DFT (r2SCAN) gives BaScAuTe$_{3}$ in Cmcm, no. 63 a formation energy per atom of -1.32 eV atom⁻¹.

MACE-MPA-0 (machine-learned potential) gives Hf$_{3}$Zr$_{3}$CoSb$_{2}$ in P$\bar{6}$2m, no. 189 a formation energy per atom of -0.57 eV atom⁻¹.

DFT-LDA gives InAu$_{2}$Sb in P$\bar{6}$m2, no. 187 (remark: doubtful: it includes the strain energy of another functional's geometry) a formation energy per atom of -0.18 eV atom⁻¹.

PET-OMAD-S (machine-learned potential) predicts that Sc$_{10}$Sb$_{3}$As$_{5}$Se$_{2}$ in Pm, no. 6 has a formation energy per atom of -1.36 eV atom⁻¹.